Computed values

| formula | system | method | result |
|---|---|---|---|
| gaseous In(NCO)2 | name: bis(isocyanato)indium | ωB97X-D3(BJ) | zero-point vibrational energy 0.703 eV; lowest harmonic wavenumber ν̃_min 28 cm^-1; ω_max (harmonic) 2318 cm^-1 |
| gaseous IrCp(C2Me2) | name: (2-butyne)(cyclopentadienyl)iridium | ωB97X-D3(BJ) | zero-point vibrational energy 4.684 eV |
| gaseous WEtF5⁺ | doublet, cation of: ethylpentafluorotungsten | ωB97X-D3(BJ) | zero-point vibrational energy 2.057 eV |
| gaseous GaCl2(NH3)⁻ | singlet, in loosely held pieces, anion of: amminedichlorogallium | ωB97X-D3(BJ) | zero-point vibrational energy 1.028 eV; lowest harmonic wavenumber ν̃_min 13 cm^-1; ω_max (harmonic) 3593 cm^-1 |
| gaseous AlF3(py) | name: trifluoro(pyridine)aluminium | ωB97X-D3(BJ) | zero-point vibrational energy 2.731 eV |
| gaseous SH(OEt)⁺ | doublet, cation of: ethoxohydridosulfur | ωB97X-D3(BJ) | zero-point vibrational energy 2.184 eV |
| gaseous TiMe4 | name: tetramethyltitanium | ωB97X-D3(BJ) | zero-point vibrational energy 3.723 eV |
| gaseous MnF2 | name: manganese difluoride | ωB97X-D3(BJ) | zero-point vibrational energy 0.096 eV |
| gaseous HfF(NMe2)2⁻ | singlet, anion of: bis(dimethylamido)fluorohafnium | ωB97X-D3(BJ) | zero-point vibrational energy 4.436 eV |
| gaseous MoO2Cl2(OH2)⁺ | doublet, cation of: aquadichlorodioxomolybdenum | ωB97X-D3(BJ) | zero-point vibrational energy 0.942 eV; lowest harmonic wavenumber ν̃_min 68 cm^-1; ω_max (harmonic) 3844 cm^-1 |
| gaseous CuEt⁺ | doublet, cation of: ethylcopper | ωB97X-D3(BJ) | zero-point vibrational energy 1.694 eV; lowest harmonic wavenumber ν̃_min 110 cm^-1; ω_max (harmonic) 3181 cm^-1 |
| gaseous SnH(OMe) | name: hydrido(methoxo)tin | ωB97X-D3(BJ) | zero-point vibrational energy 1.285 eV; lowest harmonic wavenumber ν̃_min 108 cm^-1; ω_max (harmonic) 3089 cm^-1 |
| gaseous 1,2,4,5-C6H2F4 | name: 1,2,4,5-tetrafluorobenzene | ωB97X-D3(BJ) | zero-point vibrational energy 1.870 eV |
| gaseous Ge(OH)(Me-amd)⁺ | doublet, cation of: (N,N'-dimethylacetamidinato)(hydroxo)germanium | ωB97X-D3(BJ) | zero-point vibrational energy 3.972 eV |
| gaseous GaHI⁺ | singlet, cation of: hydridoiodogallium | ωB97X-D3(BJ) | zero-point vibrational energy 0.210 eV |
| gaseous HfCl3(OSiMe3)⁺ | doublet, cation of: trichloro(trimethylsiloxo)hafnium | ωB97X-D3(BJ) | zero-point vibrational energy 3.178 eV |
| gaseous Zr(OEt)3⁺ | singlet, cation of: triethoxozirconium | ωB97X-D3(BJ) | zero-point vibrational energy 5.787 eV |
| gaseous Hf(OEt)2 | name: diethoxohafnium | ωB97X-D3(BJ) | zero-point vibrational energy 3.831 eV |
| gaseous InMe2(O2CH)⁻ | doublet, rearranged, anion of: (formato)dimethylindium | ωB97X-D3(BJ) | zero-point vibrational energy 2.503 eV |
| gaseous Mo(NtBu)2Cl⁻ | singlet, anion of: bis(tert-butylimido)chloromolybdenum | ωB97X-D3(BJ) | zero-point vibrational energy 6.915 eV |
| gaseous BrF2 | name: bromine difluoride | ωB97X-D3(BJ) | zero-point vibrational energy 0.081 eV |
| gaseous WO2I⁻ | singlet, anion of: iododioxotungsten | ωB97X-D3(BJ) | zero-point vibrational energy 0.165 eV |
| gaseous Ir(NMe2)3 | name: tris(dimethylamido)iridium | ωB97X-D3(BJ) | zero-point vibrational energy 6.741 eV |
| gaseous SiMe3(OEt) | name: ethoxytrimethylsilane | ωB97X-D3(BJ) | zero-point vibrational energy 4.970 eV |